First-principles data

gaseous B(SMe)3, name: tris(methanethiolato)borane
functional: binary-encounter-Bethe (BEB) theory on G0W0 levels//ωB97X-D3(BJ)
remark: not checked against measurements
total ionization cross section at an incident electron energy of 70 eV: 23.6 Å²
total ionization cross section at an incident electron energy of 100 eV: 22.3 Å²
total ionization cross section at an incident electron energy of 200 eV: 16.9 Å²
total ionization cross section at an incident electron energy of 500 eV: 9.55 Å²
total ionization cross section at an incident electron energy of 1000 eV: 5.70 Å²

gaseous Se(OH)(OMe), name: hydroxo(methoxo)selenium
functional: binary-encounter-Bethe (BEB) theory on G0W0 levels//ωB97X-D3(BJ)
remark: not checked against measurements
total ionization cross section at an incident electron energy of 70 eV: 10.8 Å²
total ionization cross section at an incident electron energy of 100 eV: 10.6 Å²
total ionization cross section at an incident electron energy of 200 eV: 8.60 Å²
total ionization cross section at an incident electron energy of 500 eV: 5.12 Å²
total ionization cross section at an incident electron energy of 1000 eV: 3.12 Å²

gaseous InBr3(PMe3), name: tribromo(trimethylphosphine)indium
functional: binary-encounter-Bethe (BEB) theory on G0W0 levels//ωB97X-D3(BJ)
remark: not checked against measurements
total ionization cross section at an incident electron energy of 70 eV: 30.0 Å²
total ionization cross section at an incident electron energy of 100 eV: 28.4 Å²
total ionization cross section at an incident electron energy of 200 eV: 21.9 Å²
total ionization cross section at an incident electron energy of 500 eV: 12.6 Å²
total ionization cross section at an incident electron energy of 1000 eV: 7.58 Å²

gaseous WCl, name: tungsten monochloride
functional: binary-encounter-Bethe (BEB) theory on G0W0 levels//ωB97X-D3(BJ)
remark: not checked against measurements
total ionization cross section at an incident electron energy of 70 eV: 10.6 Å²
total ionization cross section at an incident electron energy of 100 eV: 9.91 Å²
total ionization cross section at an incident electron energy of 200 eV: 7.52 Å²
total ionization cross section at an incident electron energy of 500 eV: 4.28 Å²
total ionization cross section at an incident electron energy of 1000 eV: 2.56 Å²

gaseous V(iPr)Cl3, name: trichloro(isopropyl)vanadium
functional: binary-encounter-Bethe (BEB) theory on Hartree-Fock orbitals with an ωB97M-V threshold
remark: not checked against measurements; its ionization threshold is unsure
total ionization cross section at an incident electron energy of 70 eV: 19.3 Å²
total ionization cross section at an incident electron energy of 100 eV: 18.9 Å²
total ionization cross section at an incident electron energy of 200 eV: 15.1 Å²
total ionization cross section at an incident electron energy of 500 eV: 8.87 Å²
total ionization cross section at an incident electron energy of 1000 eV: 5.38 Å²

gaseous LaO(OH), name: hydroxooxolanthanum
functional: binary-encounter-Bethe (BEB) theory on G0W0 levels//ωB97X-D3(BJ)
remark: not checked against measurements
total ionization cross section at an incident electron energy of 70 eV: 11.0 Å²
total ionization cross section at an incident electron energy of 100 eV: 10.8 Å²
total ionization cross section at an incident electron energy of 200 eV: 8.72 Å²
total ionization cross section at an incident electron energy of 500 eV: 5.20 Å²
total ionization cross section at an incident electron energy of 1000 eV: 3.17 Å²

gaseous Si(OMe)3(StBu), name: (tert-butanethiolato)trimethoxysilane
functional: binary-encounter-Bethe (BEB) theory on G0W0 levels//ωB97X-D3(BJ)
remark: not checked against measurements
total ionization cross section at an incident electron energy of 70 eV: 32.8 Å²
total ionization cross section at an incident electron energy of 100 eV: 32.0 Å²
total ionization cross section at an incident electron energy of 200 eV: 25.5 Å²
total ionization cross section at an incident electron energy of 500 eV: 15.0 Å²
total ionization cross section at an incident electron energy of 1000 eV: 9.11 Å²